Formula; Symmetry; System; Theory; Remark; Result
CuAu-type In0.5Ga0.5As; -; complex of a Sn-for-In substitution and an As monovacancy, In and Ga in alternate (001) planes (the real alloy is mostly random), charge 0; r2SCAN meta-GGA; -; "Bader charge of As (one atom 4.9 Å from the defect's centre) -0.68 e; Bader charge of As (one atom 5.0 Å from the defect's centre) -0.69 e; Bader charge of As (one atom 5.1 Å from the defect's centre) -0.69 e; Bader charge of In (one atom 5.2 Å from the defect's centre) 0.69 e; Bader charge of Ga (one atom 5.9 Å from the defect's centre) 0.67 e"
bare anatase TiO2(101); -; "surface O atom (bonded to 2 Ti, and to Ga of the adsorbate; level with the adsorbate-free surface's top heavy atom) beside intact adsorbed GaMe3, coverage 0.86 per nm²"; PBEsol ΔSCF on r²SCAN+rVV10 geometries; its lab check passed, but had no case like this; "core-level O 1s binding energy (from the vacuum level of the adsorbate-free surface, calibrated to one measured line) 535.80 eV; core-level O 1s binding-energy shift (relative to the substrate's own line) 0.13 eV"
prereaction complex for gas-phase formation of Ti(NH2)2I2 and HI from Ti(NH2)I3 and NH3 by protonolysis; -; singlet; ωB97X-D3(BJ); -; "H-I distance (bond that the reaction forms) 3.20 Å; H-I Mayer bond order (bond that the reaction forms) 0.00"
w-Al0.67Sc0.33N(0001) capacitor (Pt(111) electrodes, shorted, V = 0); -; 8 cation planes thick, ordered alloy with zigzag chains of the rarer cation, fcc Pt strained to fit the film, single domain, with 1/3 F added for each outermost cation at its top interface, polarized away from the top interface; PBEsol on r²SCAN+rVV10 geometries; "not checked against measurements; an interface reacted"; shift of the top interface's electron barrier from the stoichiometric interface's 0.20 eV
zinc-blende GaAs; F-43m; N on As's site next to Se on As's site, charge 0, spin 1/2, about Cs symmetry, nucleus: Ga with 1 N at 2.04 Å, 2 As at 2.50 Å and 1 Se at 2.70 Å, with the most spin; HSE06 hybrid DFT; "this charge is never the stable one; the cell is far too small for this state; the isotropic part lacks core polarization"; "principal ⁶⁹Ga hyperfine value (smallest in size) 1255 MHz; principal ⁶⁹Ga hyperfine value (middle in size) 1256 MHz; principal ⁶⁹Ga hyperfine value (largest in size) 1260 MHz"
bare wurtzite ZnO(10-10); -; ordered monolayer of the phosphonic acid C6H7O3P (R-PO(OH)2 → RPO3H* + H*, R = phenyl, H* on a surface anion), 2.39 molecules per nm², 2 per cell; rev-vdW-DF2; "this kind of calculation missed its lab check; such changes were mostly too negative; protons moved, so the layer isn't quite the equation's product"; change in work function on coating (the step in the vacuum level, with no band bending) -0.17 eV
HfSiO4; I41/amd; P on Si's site next to Si on Hf's site, in its lowest form at each charge; HSE06 hybrid DFT; not checked against measurements; "relaxation volume (charge +1, Fermi level at the valence band top) -11.2 Å³; relaxation volume (charge +1, Fermi level at the conduction band bottom) -7.3 Å³; slope of the formation energy with tensile biaxial strain in the (001) plane (charge +1, Fermi level at the valence band top) 358 meV/%; slope of the formation energy with tensile strain under uniaxial stress along [100] (charge +1, Fermi level at the valence band top, minimum over orientations) 121 meV/%; slope of the formation energy with tensile strain under uniaxial stress along [100] (charge +1, Fermi level at the valence band top, maximum over orientations) 219 meV/%"
CH2OH(ads) → CH2(ads) + OH(ads) on ZrSi2(021) (Si termination, axis order c < a < b); -; -; r²SCAN+rVV10//rev-vdW-DF2; not checked against measurements; reaction energy (each species adsorbed separately) -1.37 eV
Be/Si co-doped zinc-blende GaN (4.17% Be and 4.17% Si, as fractions of cation sites); -; stress-free, one quasi-random Ga44Be2Si2N48 cell; r2SCAN meta-GGA; not checked against measurements; lattice constant a 4.465 Å
Mg at the Σ5 (001) twist grain boundary in fcc Ir; -; substituting on the most compressed Ir site, one solute atom per 0.74 nm²; r2SCAN meta-GGA; this method missed its lab check; segregation energy from a substitutional site in bulk Ir (negative if bound) 0.02 eV
MgZn3Se4; P-43m; Er on Zn's site, an ordered alloy, with the pure elements as reservoirs; rev-vdW-DF2 with HSE06 band edges; "the guest's 4f shell is frozen; not checked against measurements"; "formation energy with Fermi level in mid gap -1.66 eV; most stable charge with Fermi level in mid gap 1 e"
O/Ag(111) with 13.9 O atoms nm⁻² adsorbed on the originally clean surface; -; removal of one surface atom as Ag(g), 0.86 nm² cell; RPBE//r²SCAN+rVV10; "not checked against measurements; a rebuilt layer, which a real surface needn't reach; an upper bound"; removal energy (at the easiest site found, with any ligands taken from the surface) 2.08 eV
the aqueous cleavage of the Ge-O bond of Ge(OH)3-OGe(OH)3 (a cluster model of GeO2) by F⁻; -; 1 further explicit water, etchant at 1 mol/L, associative path; LC-ωPBE-D3(BJ)/SMD//B3LYP-D4; "this method missed its lab check; the change with temperature is unreliable; with so few waters the barrier may be far off"; log10 of the Eyring rate per bond in s⁻¹ (80 °C, 1 mol/L of etchant) 3.8
gaseous C6F12O; -; name: perfluoro(2-methyl-3-pentanone); binary-encounter-Bethe (BEB) theory on G0W0 levels//ωB97X-D3(BJ); not checked against measurements; electron energy at the peak of the ionization cross section 118 eV
gas-phase dissociative electron attachment e⁻ + TiCl4(NCMe) → TiCl3(NCMe)⁻ (rearranged) + Cl; -; NCMe: acetonitrile; r²SCAN-D4//ωB97X-D3(BJ); not checked against measurements; thermochemical threshold energy at 0 K 0.97 eV
α-aluminium oxide; R-3c; complex of a Si-for-Al substitution and a Zn-for-Al substitution, charge 0, atom: O with 1 Si at 1.82 Å, 2 Al at 1.84 to 1.88 Å and 1 Zn at 2.25 Å, 1.8 Å from the defect; r2SCAN meta-GGA; -; "Bader charge of O (ground state) -1.64 e; change in the Bader charge of O (from the perfect crystal) 0.04 e"
α-quartz SiO2(10-10) with 7.6 vicinal silanols per nm²; -; "Cl atom (bonded to Zr; one of 4 alike) of intact adsorbed ZrCl4, coverage 0.76 per nm²"; r²SCAN on r²SCAN+rVV10 geometries; -; "Bader charge of Cl (ground state) -0.61 e; Bader charge of Cl (with the core hole, counting its charge) 0.08 e; adsorbate's gain of Bader electrons with the core hole (which overstates the charge transfer) 0.08; range of the initial-state Cl 2p3/2 shifts over the like atoms (highest less lowest) 0.40 eV"
CH2NH* → CHNH* + H*, Al/Cu-terminated θ-CuAl2(101); -; -; RPBE//rev-vdW-DF2; -; "activation barrier from the adsorbed reactant 1.14 eV; energy of the transition state relative to the gas-phase reactant 0.19 eV"
indium gallium zinc oxide; P2/m; Mn-for-Ga substitution, Ga and Zn ordered in rows, charge -1, spin 5/2, about Cs symmetry, nucleus: In with 6 O at 2.17 to 2.23 Å, 3.66 Å from the atom with the most spin; PBEsol on HSE06 geometries; the isotropic part lacks core polarization; "isotropic ¹¹⁵In hyperfine coupling a 16.7 MHz; axial ¹¹⁵In hyperfine coupling b (A∥ = a + 2b) 0.47 MHz"
non-crystalline Ga-Zn oxide of metal composition Ga:Zn = 1:1; -; "O atom (bonded to 2 Ga and 1 Zn; 3.42 Å from the defect) at an O vacancy holding one H (charge -1; as H on metal; the missing O was bonded to 1 Ga and 2 Zn; nearest metals Zn at 1.5 Å, Zn at 2.1 Å, Ga at 2.7 Å, Ga at 2.9 Å and Ga at 3.4 Å)"; r2SCAN meta-GGA; "such values missed their lab check; a learned potential made the glass; metals trap two of the electrons"; "quadrupole coupling C_Q of ¹⁷O 4.82 MHz; field-gradient asymmetry η 0.62"
amorphous phase of In-Ga-Zn-O with 1:4:1 cation stoichiometry; -; "O atom (bonded to 2 Ga and 1 Zn; 3.50 Å from the defect) at interstitial H (charge +1; as a hydroxyl; nearest metals Ga at 2.3 Å, Zn at 2.3 Å, Ga at 2.4 Å, Ga at 2.5 Å and In at 2.8 Å)"; r2SCAN meta-GGA; "not checked against measurements; a learned potential made the glass; without the cell's charged background, about 0.2 eV higher per unit of positive charge; with the core hole its sign may differ"; "initial-state O 1s binding-energy shift (relative to its element's mean in the defect-free film) -0.39 eV; initial-state O 1s binding-energy shift (relative to the same atom without the defect) 0.26 eV"
near-interfacial nitrogen vacancy in the Si3N4/Si(111) system; -; 1.2 Å into the amorphous Si3N4 from interface 1, at a site bonded to 3 Si; r2SCAN meta-GGA; "one site in one model; the defect moves or rebonds away from this site; the same calculation in HSE06 missed its lab check"; effective correlation energy U (charge 0) -1.36 eV
antipolar o-HfO2 (Pbca) with 12.5% La cation substitution compensated by 3.12% vacancies on the O sublattice; -; clamped to the polar phase's (001) plane at 0% biaxial strain, in its own lowest orientation, one quasi-random Hf28La4O62 cell; HSE06 on r²SCAN+rVV10 geometries; not checked against measurements; "highest filled level relative to the polar Pca21 film's (aligned at the anions) -0.06 eV; lowest empty level relative to the polar Pca21 film's (aligned at the anions) -0.07 eV"
Mo substituted at the Ru position in non-crystalline Ru50Ta50; -; mean over sites; RPBE on r²SCAN geometries; "the same calculation in r2SCAN missed its lab check; a learned potential made the glass; only 1 site gave a value; sites were chosen for an easy hop of the host's atom"; activation energy of the vacancy hop relative to Ru's own (barrier difference less binding) -0.18 eV
a single Al adatom at a close-packed step of Nb(110); -; -; transition-state theory on RPBE with PBEsol's prefactor; "the same calculation in r2SCAN+rVV10 missed its lab check on barriers; the slab's magnetism may be an artefact"; "rate per path of hopping along the step's foot (25 °C) 1.5e+06 s⁻¹; rate per path of hopping along the step's foot (100 °C) 3e+07 s⁻¹; rate per path of hopping along the step's foot (250 °C) 9.1e+08 s⁻¹; rate per path of hopping along the step's foot (400 °C) 6e+09 s⁻¹"
tetragonal (P42/nmc) Hf0.5Zr0.5O2 co-doped with 6.25 at.% Zn and 6.25 at.% W (cation basis); -; stress-free, one quasi-random Hf14Zr14Zn2W2O64 cell; HSE06 on r²SCAN+rVV10 geometries; the same calculation in r2SCAN+rVV10 missed its lab check; energy relative to the polar Pca21 phase 19.4 meV per formula unit
trisilylamine adsorbed on bare AlN(10-10); -; coverage 1.08 per nm², intact; r²SCAN+rVV10; at best metastable, as a reacted form is lower in r2SCAN+rVV10; "net Bader charge on the adsorbate -0.12 e; vacuum level shift on adsorption -0.63 eV"
polar orthorhombic (Pca21) HfO2 with Sr on 3.12% of the cation sites, compensating vacancies on 1.56% of the O sites and uncompensated vacancies on 1.56% of the O sites; -; stress-free, one quasi-random Hf31SrO62 cell, uniform polarization reversal with the polar and spacer layers swapping roles; HSE06 on r²SCAN+rVV10 geometries; "not checked against measurements; may be too low, as this method's own top may lie elsewhere; another path to the same state is lower"; switching barrier 63.4 meV per formula unit
monoclinic gallia; -; complex of a Be-for-Ga substitution and a Cl-for-O substitution, in its lowest form at each charge; r2SCAN meta-GGA; "the supercell may bias an open shell's anisotropy; not checked against measurements"; "slope of the formation energy with tensile biaxial strain in the (001) plane (charge +1, Fermi level at the valence band top) 4 meV/%; slope of the formation energy with tensile strain under uniaxial stress along [100] (charge +1, Fermi level at the valence band top) 0 meV/%"
hydroxylated hexagonal La2O3(0001) surface at a coverage of 10.0 OH nm⁻²; -; "surface O atom (bonded to 2 La, and to Ta of the adsorbate; 0.1 Å above the adsorbate-free surface's top heavy atom) beside the adsorbed product of the step O-H* + Ta(NMe2)5 → O-Ta(NMe2)4* + HNMe2, coverage 0.83 per nm²"; r²SCAN ΔSCF on r²SCAN+rVV10 geometries; "its lab check passed, but had no case like this; one of several forms of this termination; the surface is metastable, as it has a lower form; the product may have lower forms; a little less sure, as it converged slowly"; core-level O 1s binding energy (from the vacuum level of the adsorbate-free surface, calibrated to one measured line) 532.84 eV
4H-SiC(0001) with each top Si singly capped by H, 6.1 H per nm² of which are replaced by Br; -; 0.98 nm² cell; HSE06//r²SCAN+rVV10; "on the hexagonally stacked one of this polytype's two terraces; r2SCAN+rVV10 missed its lab check on level shifts"; "highest occupied level of the slab's upper half (relative to vacuum) -7.14 eV; lowest unoccupied level of the slab's upper half (relative to vacuum) -3.65 eV"
polar orthorhombic (Pca21) Hf0.5Zr0.5O2 with K on 6.25% of the cation sites and compensating vacancies on 4.69% of the O sites; -; stress-free, one quasi-random Hf15Zr15K2O61 cell; HSE06 hybrid DFT; "not checked against measurements; a more distorted form of the stress-free polar phase is lower"; "Hill bulk modulus 187 GPa; Hill shear modulus 94 GPa"